Calculated properties

r²SCAN+rVV10 run on rock-salt MgO (100) grown on rock-salt NiO (100) finished: W_sep = 2.64 J m-2, shortest interfacial contact distance = 2.09 Å, interface dipole = -1.01 eV
HSE06+SOC run on interface of In0.375Ga0.625As0.375Sb0.625 with AlSb on a (001) GaSb substrate finished: conduction band offset (second layer relative to the first layer) = 0.896 eV, valence band offset (first layer relative to the second layer) = 0.275 eV, theoretical band gap of the first layer = 0.284 eV, theoretical band gap of the second layer = 1.46 eV
r²SCAN+rVV10 run on hexagonal WS2 (0001) grown on cubic HfO2 (111) finished: W_sep = 0.362 J m-2, shortest interfacial contact distance = 3.14 Å, interface dipole = -0.0402 eV
r²SCAN+rVV10 with HSE06 band edges run on Pca21 ZrO2(110) on Pnma BaI2(101) finished: valence band offset (film relative to the substrate) = -1.60 eV, conduction band offset (film relative to the substrate) = -5.96e-05 eV
r²SCAN+rVV10 run on hexagonal YCu5 (10-10) grown on orthorhombic ZnSb (001) (remark: this method failed a lab check: work of separation) finished: W_sep = 1.72 J m-2
r²SCAN+rVV10 with HSE06 band edges run on cubic Li2S (111)/cubic CaS (100) interface finished: valence band offset (film relative to the substrate) = 0.0166 eV, conduction band offset (film relative to the substrate) = 0.946 eV
r²SCAN+rVV10 with HSE06 band edges run on ε-GaSe (0001)/monoclinic LaVO4 (001) interface finished: valence band offset (film relative to the substrate) = 3.01 eV, conduction band offset (film relative to the substrate) = -0.330 eV
r²SCAN+rVV10 run on monoclinic ZrS3 (001) grown on rhombohedral RbTbS2 (10-14) finished: W_sep = 0.312 J m-2, shortest interfacial contact distance = 3.33 Å, interface dipole = 0.265 eV
r²SCAN+rVV10 run on I4/mmm Ba2ZnN2(001) on P-43m Cu3NbSe4(100) finished: shortest interfacial contact distance = 1.84 Å
r²SCAN+rVV10 with HSE06 band edges run on tetragonal Na2HgO2 (001)/trigonal La2O3 (0001) interface finished: valence band offset (film relative to the substrate) = 0.649 eV, conduction band offset (film relative to the substrate) = -1.83 eV
r2SCAN meta-GGA run on TiTa2InB4 [Pmmm, No. 47] (remark: the crystal is unstable) finished: energy liberated by reaction with solid Al = 1.29 eV per Al atom
r2SCAN meta-GGA run on Zr2N [P-3m1, No. 164] (remark: the magnetic order is undecided) finished: net spin moment = 0.18 Bohr magnetons per atom